First-principles data

tetragonal Ga5As4Sb (space group I-4, no. 82) (on the lattice of In5As4Sb) was studied in r²SCAN, where its mean nearest-neighbor separation equals 2.656 Å and its average Ga-site bond length (4 nearest neighbors) equals 2.685 Å. monoclinic LiHgBr3 (space group C2/m, no. 12) (+1% biaxial strain in the (001) plane, other dimensions held) was studied in r2SCAN+D3(BJ), where its mean nearest-neighbor separation equals 2.601 Å, its smallest first-neighbour distance of lithium equals 2.595 Å and its largest Li–ligand distance in the first coordination shell equals 2.768 Å. rhombohedral Ta2Ti3Ge (space group R-3m, no. 166) (on the lattice of Ta2V3Ge) was studied in r²SCAN, where its mean nearest-neighbor separation equals 2.631 Å and its average Ti-site bond length (6 nearest neighbors) equals 2.502 Å. orthorhombic SnWO5 (space group Amm2, no. 38) (on the lattice of IrWO5) was studied in r²SCAN, where its mean nearest-neighbor separation equals 1.866 Å and its average Sn-site bond length (6 nearest neighbors) equals 2.004 Å. Within r²SCAN, orthorhombic Ge2CN4 (space group Aea2, no. 41) (on the lattice of Si2CN4) is found to have a mean nearest-neighbor separation of 1.547 Å and an average Ge-site bond length (4 nearest neighbors) of 1.811 Å. Within r²SCAN, rhombohedral RbTlSe (space group R3m, no. 160) (on the lattice of RbTlS) is found to have a mean nearest-neighbor separation of 3.037 Å and an average Se-site bond length (6 nearest neighbors) of 3.098 Å. Within r²SCAN, tetragonal Zr2MoCu (space group P4/mmm, no. 123) (on the lattice of Zr2MoAu) is found to have a mean nearest-neighbor separation of 2.907 Å and an average Cu-site bond length (14 nearest neighbors) of 3.133 Å. Within r²SCAN, cubic PtSn (space group P213, no. 198) (on the lattice of RhSn) is found to have a mean nearest-neighbor separation of 2.648 Å and an average Pt-site bond length (13 nearest neighbors) of 2.990 Å. trigonal GeSi5C6 (space group P31m, no. 157) (on the lattice of SnSi5C6) was studied in r²SCAN, where its mean nearest-neighbor separation equals 1.923 Å and its average Ge-site bond length (4 nearest neighbors) equals 2.006 Å. NaZnAsO4 (space group I-4) (+2% uniaxial strain along [100], other dimensions held) was studied in r²SCAN, where its mean nearest-neighbor separation equals 1.830 Å. Within r²SCAN, LaRu2GeSi (space group I4mm) (on the lattice of LaCo2GeSi) is found to have a mean nearest-neighbor separation of 2.487 Å and an average Ru-site bond length (4 nearest neighbors) of 2.358 Å. Within r²SCAN, tetragonal Mg2AgGaSe4 (space group I-42m, no. 121) (+3.38% shear strain between [100] and [001]) is found to have a mean nearest-neighbor separation of 2.483 Å, a smallest first-neighbour distance of magnesium of 2.563 Å and a largest Mg–ligand distance in the first coordination shell of 2.578 Å.